With DD-PBE0 on HSE06 geometries, we obtain for a pair made of a substitutional B impurity and a substitutional In impurity (B_Si–In_Si) in silicon (charge -1, spin 1/2, about C3v symmetry, nucleus: Si with 3 Si at 2.32 to 2.35 Å and 1 In at 2.56 Å, 4.19 Å from the atom with the most spin, mean of 3 alike) (remark: the isotropic part lacks core polarization) a ²⁹Si isotropic hyperfine coupling constant of -2.24 MHz and an anisotropic part b of the silicon-29 hyperfine interaction (where A∥ = a + 2b) of -2.82 MHz.